| Formula | Space group | Case | Method | Remark | Result |
|---|---|---|---|---|---|
| C2SiZr | P63mc | biaxially strained by -2% in the (10-10) plane | DFT (PBEsol) | - | strain energy 10.01 meV per atom; half-trace of the in-plane stress tensor (compression negative) -6.069 GPa |
| titanium dioxide (TiO2) | P3221 | under biaxial strain of +2.4% in the (0001) plane, other dimensions fixed | DFT (r2SCAN) | - | strain energy 11.91 meV per atom; half-trace of the in-plane stress tensor (compression negative) 3.950 GPa |
| InN4ScY2 | Cm | under biaxial strain of +2% in the (001) plane, other dimensions fixed | DFT (r2SCAN) | - | strain energy 13.66 meV per atom; half-trace of the in-plane stress tensor (compression negative) 7.733 GPa |
| MgO5Zr2 | Cmcm | biaxially strained by +0.75% in the (001) plane | DFT (PBEsol) | - | strain energy 1.395 meV per atom; half-trace of the in-plane stress tensor (compression negative) 2.486 GPa |
| CdTe2Zn | P-4m2 | biaxially strained by +2.4% in the (001) plane | DFT-LDA | - | strain energy 5.419 meV per atom; half-trace of the in-plane stress tensor (compression negative) 1.250 GPa |
| BrCl2ISr2 | R3m | biaxially strained by +3.6% in the (0001) plane | DFT (PBE) | - | strain energy 6.082 meV per atom; half-trace of the in-plane stress tensor (compression negative) 0.801 GPa |
| cubic aluminium fluoride | - | biaxially strained by -2% in the (001) plane | WC | - | strain energy 10.80 meV per atom; half-trace of the in-plane stress tensor (compression negative) -7.696 GPa |
| wurtzite AlSb | P63mc | -1.5% biaxial strain in the (10-10) plane | DFT (PBEsol) | - | strain energy 4.599 meV per atom; half-trace of the in-plane stress tensor (compression negative) -1.669 GPa |
| alpha-cristobalite GeO2 | P41212 | +0.5% uniaxial strain along [110] | SevenNet-0 (machine-learned potential) | - | strain energy 0.037 meV per atom; uniaxial stress (tension positive) 0.146 GPa |
| AuCuSn2 | P3m1 | +2% strain along [0001], no Poisson relaxation | DFT (r2SCAN) | doubtful | strain energy 4.117 meV per atom |
| Ge3Si | P-4m2 | biaxially strained by -3% in the (001) plane | Tersoff (force field) | - | strain energy 19.87 meV per atom; half-trace of the in-plane stress tensor (compression negative) -4.958 GPa |
| WMo6C7 | Cm | +2% biaxial strain in the (100) plane | PET-OMat-S (machine-learned potential) | - | strain energy 16.75 meV per atom; half-trace of the in-plane stress tensor (compression negative) 12.63 GPa |